Simulation summary

## hydroxylated α-cristobalite SiO2(101) (single silanols, 4.9 OH/nm²), band of the symmetric C-H stretch of CH3 bonded to Si (3 modes per cell) at the reacting site before the step O-SiMe3* + ZrCp(NMe2)3 → O-Zr(C5H5)(NMe2)2* + SiMe3(NMe2) (earlier: SiMe3(NMe2) binds at O-H and loses NMe2 as HNMe2), computational cell 1.6 nm² in area
PBEsol results
remark: such values missed their lab check in r2SCAN+rVV10
intensity-weighted average harmonic wavenumber: 2945 cm⁻¹